Simulation summary

Task: estimate the DFT-r2SCAN result for N8Na4NpU3 in R-3m, rhombohedral.
Answer: energy above the convex hull 7 meV per atom

Task: estimate the DFT-r2SCAN result for Al5V4 in I4/mmm, tetragonal.
Answer: energy above the convex hull 112 meV per atom

Q: What does DFT-r2SCAN give for Cr5MoRh6 in P2/m, monoclinic?
A: The energy above the convex hull is 27 meV per atom.

Task: estimate the r²SCAN+U result for AsCaMn2O4 in C2, monoclinic.
Answer: energy above the convex hull 163 meV per atom

Task: estimate the DFT-r2SCAN result for FeMn8Nb3 in P3m1, trigonal.
Answer: energy above the convex hull 78 meV per atom

Q: What does DFT-r2SCAN give for La4N2Sb in Cmcm, orthorhombic?
A: The energy above the convex hull is 85 meV per atom, the cohesive energy (E_coh) is 5.25 eV/atom, the density of states at the Fermi level is 0.45 per eV per atom, the band value of the electronic specific heat coefficient is 7.49 mJ/(mol K²), the density ρ is 6.81 g/cm³ and the E_form (SOC) is -1.270 eV/atom.

Task: estimate the DFT-r2SCAN result for AsIn2Sr5 in I4/mcm, tetragonal.
Answer: energy above the convex hull 98 meV per atom

Q: What does r²SCAN+U+rVV10 give for titanium difluoride (TiF2) in Pc, monoclinic?
A: The energy above the convex hull is 348 meV per atom and the density ρ is 3.93 g/cm³.
Experimentally, TiF2 (phase not stated) has a density of 3.79 g/cm³ (powder, 298 K).

Q: What does r²SCAN+U give for Li4NiO6Sb in C2, monoclinic?
A: The energy above the convex hull is 0.0 meV per atom.

Task: estimate the DFT-r2SCAN result for Mn9ScTi2 in R-3m, rhombohedral.
Answer: energy above the convex hull 83 meV per atom

Q: What does DFT-r2SCAN give for Hf5InZn4 in P4/mmm, tetragonal?
A: The energy above the convex hull is 46 meV per atom.

Task: estimate the DFT-r2SCAN result for Cr6Rh5Ru in Immm, orthorhombic.
Answer: energy above the convex hull 42 meV per atom

Q: What does DFT-r2SCAN give for Y3Zn2In in P4/mmm?
A: The energy above the convex hull is 16 meV per atom, the cohesive energy (E_coh) is 3.42 eV/atom, the density of states at the Fermi level is 0.66 per eV per atom and the band value of the electronic specific heat coefficient is 9.36 mJ/(mol K²).

Q: What does DFT-r2SCAN give for RbFeIO6 in P312?
A: The energy above the convex hull is 16 meV per atom.

Q: What does DFT-r2SCAN give for AgO6SeTe in C2/c, monoclinic?
A: The energy above the convex hull is 164 meV per atom, the cohesive energy (E_coh) is 3.32 eV/atom, the density of states at the Fermi level is 0.15 per eV per atom, the band value of the electronic specific heat coefficient is 3.15 mJ/(mol K²), the density ρ is 5.67 g/cm³ and the E_form (SOC) is -0.568 eV/atom.

Q: What does DFT-r2SCAN give for Ga2In7Sn2 in C2/m, monoclinic?
A: The energy above the convex hull is 92 meV per atom.

Q: What does r²SCAN+rVV10 give for C12H6KN4O2S in P21/m, monoclinic?
A: The energy above the convex hull is 251 meV per atom and the cohesive energy (E_coh) is 5.37 eV/atom.

Q: What does DFT-r2SCAN give for TaVAl2 in I4/mmm?
A: The energy above the convex hull is 74 meV per atom.

Q: What does DFT-r2SCAN give for SrCa2Al2 in C2/m?
A: The energy above the convex hull is 69 meV per atom, the cohesive energy (E_coh) is 2.79 eV/atom, the density of states at the Fermi level is 0.66 per eV per atom, the band value of the electronic specific heat coefficient is 7.75 mJ/(mol K²) and the density ρ is 2.14 g/cm³.

Q: What does DFT-r2SCAN give for Ca2GaIn8 in P4/mmm, tetragonal?
A: The energy above the convex hull is 61 meV per atom.

Q: What does DFT-r2SCAN give for LiN6Na3Np2 in C2/m, monoclinic?
A: The energy above the convex hull is 94 meV per atom.

Q: What does DFT-r2SCAN give for B2Co5Sm2 in Cmcm, orthorhombic?
A: The energy above the convex hull is 68 meV per atom.

Q: What does DFT-r2SCAN give for lithium iridate (Li2IrO3) in P-1, triclinic?
A: The energy above the convex hull is 0.0 meV per atom, the cohesive energy (E_coh) is 4.69 eV/atom, the density ρ is 7.91 g/cm³ and the E_form (SOC) is -1.572 eV/atom.

Task: estimate the DFT-r2SCAN result for Cs5F12Np2 in C2/m, monoclinic.
Answer: energy above the convex hull 13 meV per atom